DFT results

r2SCAN, against HSE06's band edges predicts that Mg on In's site in InS (Pnnm) has an acceptor ionization energy of 0.73 eV and a depth of the defect's deepest level from the nearer band edge of 0.73 eV.
r2SCAN, against HSE06's band edges gives a lutetium-for-titanium substitution in tetragonal barium titanate (P4mm) an acceptor ionization energy of 0.34 eV and a depth of the defect's deepest level from the nearer band edge of 0.34 eV.
r2SCAN+rVV10, against HSE06's band edges predicts that a cobalt-for-gallium substitution in AgGaTeS (Cc) has an acceptor ionization energy of 0.40 eV, a depth of the defect's deepest level from the nearer band edge of 0.40 eV, a defect emission peak energy of 1.11 eV and a classical capture barrier of 2.56 eV.
r2SCAN, against HSE06's band edges gives Sn on Se's site in chalcopyrite CuBSe2 (I-42d) an acceptor ionization energy of 1.42 eV and a depth of the defect's deepest level from the nearer band edge of 0.98 eV.